Calculated properties

Y2CuGa in P4/mmm was studied in DFT (r2SCAN), where its interband ε2 (3 eV) equals 13 and its interband ε2 (5 eV) equals 7.3.
orthorhombic Mo₅W₆Sc in Immm, #71 was studied in DFT (r2SCAN), where its absorption of a small sphere in water (400 to 700 nm) equals 11 μm²/μm³ and its absorption of a small sphere in water (700 to 1350 nm) equals 3.9 μm²/μm³.